Task: estimate the rev-vdW-DF2 on r²SCAN+rVV10 geometries result for one He atom in amorphous hydrogenated silicon carbide (a-SiC:H) containing 42 at.% hydrogen (Si40C44H60 model) (guest in the most stable position of one cell, its centre 2.42 Å from the nearest atom of the empty glass, nearest guest–host pair He–H at 2.44 Å) (remark: not checked against measurements; the glass is a bond-switching model).
Answer: gas insertion energy E_ins (w.r.t. the free gas, negative for binding) -0.02 eV

Q: What does DFT (r2SCAN) give for an O atom (bonded to 3 Ga; 2.69 Å from the defect) at an O vacancy holding two H (charge 0; as two H on metals; the missing O was bonded to 3 Ga; nearest metals Ga at 1.9 Å, Ga at 2.0 Å, Ga at 2.4 Å, Ga at 3.3 Å and Ga at 3.4 Å) in amorphous Ga-Zn-O with Ga:Zn = 2:1 (remark: not checked against measurements; a learned potential made the glass; with the core hole its sign may differ)?
A: The O 1s XPS binding energy shift (initial-state approximation) referenced to the mean of all O sites in the defect-free film is 0.53 eV and the defect-induced initial-state shift in the O 1s binding energy of the same atom is -0.20 eV.

Q: What does r²SCAN+rVV10 give for MoCl5 on low-cristobalite SiO2(101) with OSiMe3 and OH densities of 2.4 and 2.4 per nm², respectively (adsorbed as the whole molecule, 0.61 per square nanometre) (remark: distant slab atoms move, so it may depend on the cell's size; one of several forms of this termination)?
A: The adsorbate net charge from Bader analysis is -0.07 e, the adsorbate-induced shift of the vacuum level is 0.36 eV and the absolute net spin population of the adsorbate from Hirshfeld analysis is 0.98 μB.

Q: What does r²SCAN+rVV10 give for P(NMe2)3 adsorbed on bare Cu(111) (adsorbed as the whole molecule, 1.14 per square nanometre)?
A: The shortest bond length between an P atom of the adsorbate and an Cu atom of the surface is 2.30 Å and the largest change in P-N bond length on adsorption is -0.029 Å.

Q: What does r²SCAN+rVV10 give for Zr(NEtMe)4 adsorbed on hydroxylated anatase TiO2(001), with 4.7 terminal OH per nm² (adsorbed as the whole molecule, 0.39 per square nanometre) (remark: the gap nearly closes, so it's sensitive to the cell and method; the real surface's reconstruction is left out; at best metastable, as a reacted form is lower in r2SCAN+rVV10)?
A: The adsorbate net charge from Bader analysis is 0.29 e and the adsorbate-induced shift of the vacuum level is -0.36 eV.

Q: What does r²SCAN-D4//PBE0-D3(BJ) give for the gas-phase reaction Fe(acac)3 + HF → FeF(acac)2 + Hacac (acac: acetylacetonato) (remark: not checked against measurements; a ground state's spin is unsure)?
A: The enthalpy of reaction at 298 K is 4.4 kJ mol⁻¹.

Q: What does r²SCAN+rVV10 give for an unsupported 6-cation-layer ZrO2 (100) slab cleaved from the antipolar Pbca phase (2 adsorbed NH3 per face per 27 Å² surface unit cell, indices based on a 10.1 × 5.3 × 5.1 Å unit cell) (remark: not checked against measurements)?
A: The cation interlayer distance d_1,2, counted from the surface and averaged over the two sides of the slab is 2.292 Å, the cation interlayer distance d_2,3, counted from the surface and averaged over the two sides of the slab is 2.711 Å and the cation interlayer distance d_3,4, counted from the surface and averaged over the two sides of the slab is 2.322 Å.

Q: What does DFT (r2SCAN) give for arsenic incorporated on the boron sublattice in BN in F-43m (charge state q = 0)?
A: The d_As–N (3 nearest N) is 1.82 Å, the As–N bond-stretching force constant (3 nearest N neighbours) is 17.8 eV/Å², the d(As–N) for the 4th nearest N atom is 1.94 Å and the bond-stretching force constant k between As and its 4th closest N atom is 5.9 eV/Å².

Task: estimate the CCSD(T)//ωB97X-D3(BJ) result for the gas-phase dissociative electron attachment e⁻ + Al(CF3)Cl2 → Al(CF3)Cl + Cl⁻ (remark: not checked against measurements).
Answer: 0 K thermochemical limit for the reaction 1.48 eV

Q: What does hybrid DFT (HSE06) give for HfPtAl in P-62c (r2SCAN structure)?
A: The average Fermi velocity is 2.67 ×10⁵ m/s.

Q: What does B2GP-PLYP-D3(BJ)//ωB97X-D3(BJ) give for the gas-phase dissociative electron attachment e⁻ + BCl2Br → BClBr + Cl⁻ (remark: not checked against measurements)?
A: The 0 K thermochemical limit for the reaction is 1.47 eV.

Task: estimate the r²SCAN+rVV10 result for wz-GaN with a cation-site Y concentration of 33.3% ((0001) film, ε_xx = ε_yy = +2%, single SQS cell (Ga32Y16N48), single ferroelectric domain).
Answer: clamped-ion piezoelectric constant e33 -0.69 C/m², internal-strain term of e33 2.83 C/m² and C33 at fixed internal atomic coordinates 321 GPa

Task: estimate the ωB97M-V//ωB97X-D3(BJ) result for the gas-phase reaction e + CH2(SiH3)2 → SiH3⁺ + CH2SiH3 + 2e (parent molecule: 1,3-disilapropane) (remark: not checked against measurements).
Answer: 0 K thermochemical limit for the reaction 11.75 eV

Q: What does a collision-limit estimate on PBE0-D3(BJ) give for the gas-phase reaction B(nBu)Cl2 → BCl2 + nBu (remark: not checked against measurements)?
A: The upper-limit estimate of log10(k_∞ / s⁻¹) at T = 200 °C is -26.1, the upper-limit estimate of log10(k_∞ / s⁻¹) at T = 300 °C is -18.1 and the upper-limit estimate of log10(k_∞ / s⁻¹) at T = 400 °C is -12.4.

Q: What does r²SCAN ΔSCF on r²SCAN+rVV10 geometries give for a surface Ir atom (bonded to 9 Ir, and to Xe of the adsorbate; 1.2 Å below the adsorbate-free surface's top heavy atom) beside reacted XeF2 (split into Xe (on Ir) and 2 × F (on Ir)) on Ir(111), with a quarter layer of O in fcc hollows (2×2) (coverage 0.98 per nm²) (remark: its lab check passed, but had no case like this; other products may be lower)?
A: The Ir 4f7/2 core-level binding energy (CLBE, Fermi-level reference, aligned to one measured peak) is 60.20 eV, the binding energy offset of the iridium 4f7/2 photoemission peak from the substrate's own peak is -0.60 eV, the Ir 4f7/2 CLS in the initial-state approximation, relative to the substrate peak is -0.60 eV and the relaxation contribution to the Ir 4f7/2 chemical shift with respect to the substrate peak is 0.00 eV.

Q: What does DFT (r2SCAN) give for aluminum on the gallium site with added hydrogen near the interface of a-HfO2 on a-InGaZnO4 (6.4 Å into the a-InGaZnO4 from interface 1) (remark: one site in one model; not checked against measurements)?
A: The binding energy (positive if bound) relative to interstitial H 5.8 Å into the amorphous InGaZnO4, Fermi level at the VBM of amorphous InGaZnO4 is -0.40 eV, the E_b (positive if bound) vs. interstitial H 5.8 Å into amorphous InGaZnO4, E_F at mid-gap of amorphous InGaZnO4 is -0.40 eV and the E_b (positive if bound) vs. interstitial H 5.8 Å into amorphous InGaZnO4, E_F at the conduction band minimum of amorphous InGaZnO4 is -0.40 eV.

Q: What does DFT (r2SCAN) give for a Zn atom (bonded to 3 O and 1 H; to 4 O without the defect; 1.81 Å from the defect) at an O vacancy holding two H (charge +2; as one H on metal and a hydroxyl; the missing O was bonded to 1 In, 1 Ga and 1 Zn; nearest metals Ga at 1.6 Å, Zn at 2.0 Å, Zn at 3.0 Å, In at 3.0 Å and In at 3.6 Å) in low-density non-crystalline InGaZnO4 (mass density 5.24 g/cm³) (remark: not checked against measurements; a learned potential made the glass; without the cell's charged background, about 0.2 eV higher per unit of positive charge; with the core hole its sign may differ)?
A: The Zn 1s XPS binding energy shift (initial-state approximation) referenced to the mean of all Zn sites in the defect-free film is 0.66 eV and the defect-induced initial-state shift in the Zn 1s binding energy of the same atom is 0.90 eV.

Task: estimate the TASK on r²SCAN geometries result for InGaZnO4 in the R3m structure with 25% Mg occupancy of the Zn positions (dopant density 3.1×10²¹ cm⁻³) (Ga and Zn on separate crystal planes, periodically arranged neutral dopants, cell fixed to the undoped r2SCAN one, spin-orbit interaction omitted) (remark: not checked against measurements).
Answer: number of itinerant carriers in the host bands per dopant 0.00

Task: estimate the r²SCAN+rVV10 result for tetragonal P42/nmc HfO2 with Y substituting 6.25% of the cation sites and charge-compensating vacancies on 1.56% of the O sites (coherent with the (001) plane of the polar phase at +2% biaxial strain, in its own most stable orientation, one SQS supercell (Hf30Y2O63)) (remark: the tetragonal cell is distorted, and is tetragonal only on average).
Answer: effective coordination number of yttrium 7.4, mean bond length of yttrium atoms 2.331 Å, effective coordination number of hafnium 6.2, mean bond length of hafnium atoms 2.117 Å, effective coordination number of oxygen 3.2 and mean bond length of oxygen atoms 2.126 Å

Q: What does r²SCAN-D4//PBE0-D3(BJ) give for the gas-phase reaction Nb(NEt2)5 + NH3 → Nb(NH2)(NEt2)4 + HNEt2 (remark: not checked against measurements; the barrier from the reactants' complex may be much higher)?
A: The one-step activation enthalpy at 298 K relative to the separated reactants is 35.3 kJ mol⁻¹.

Q: What does DFT (r2SCAN) give for a Zn atom (bonded to 5 O; 2.59 Å from the defect) at interstitial H (charge -1; as a hydroxyl; nearest metals Zn at 2.5 Å, Zn at 2.6 Å, In at 2.6 Å, In at 2.6 Å and In at 2.8 Å) in amorphous In-Zn-O with In:Zn = 2:1 (remark: not checked against measurements; a learned potential made the glass; it may ionize in a larger cell; metals trap two of the electrons, and in HSE06 such forms are almost never as stable as charge +1; includes a lasting rearrangement of the glass; without the cell's charged background, about 0.2 eV higher per unit of positive charge; with the core hole its sign may differ)?
A: The Zn 1s XPS binding energy shift (initial-state approximation) referenced to the mean of all Zn sites in the defect-free film is -0.11 eV and the defect-induced initial-state shift in the Zn 1s binding energy of the same atom is 0.08 eV.

Q: What does r²SCAN+rVV10 give for a shorted capacitor of tetragonal (P4mm) PbZr0.5Ti0.5O3 (001) between Pt(001) electrodes (17 cation planes thick, ending in (Zr,Ti)O2, ordered alloy, fcc Pt strained to fit the film, abrupt single-domain model, planes counted from the interface that the polarization points away from) (remark: not checked against measurements)?
A: The out-of-plane polar cation–anion displacement δ_z in cation plane 13 is 0.35 Å, the out-of-plane polar cation–anion displacement δ_z in cation plane 14 is 0.46 Å, the out-of-plane polar cation–anion displacement δ_z in cation plane 15 is 0.35 Å, the out-of-plane polar cation–anion displacement δ_z in cation plane 16 is 0.41 Å and the out-of-plane polar cation–anion displacement δ_z in cation plane 17 is 0.44 Å.

Task: estimate the PBEsol ΔSCF on r²SCAN geometries result for a copper interstitial defect in 4H-SiC (4H polytype, charge +1, atom: Si with 4 C at 1.85 to 1.99 Å and 1 Cu at 2.30 Å, 2.3 Å from the defect) (remark: such values missed their lab check; the frozen core may make Si's shifts 10 to 20% too large).
Answer: ΔE_B(Si 2p) relative to the same site in the perfect lattice 0.67 eV and Si 2p binding energy minus its site-averaged value in the defect-free lattice 0.65 eV

Q: What does r²SCAN-D4/SMD//B3LYP-D4 give for HF-promoted Si–N hydrolysis of the silicon nitride model cluster SiF3-N(SiH3)2 in water (3 additional explicit H₂O, etchant at 1 mol L⁻¹, associative reaction path) (remark: this method missed its lab check; in ωB97M-V/SMD it lies below a neighboring minimum, so is no barrier from that side)?
A: The ΔG_TS4 relative to the sum of the isolated reactants (H transfer, T = 25 °C) is -28.1 kJ mol⁻¹.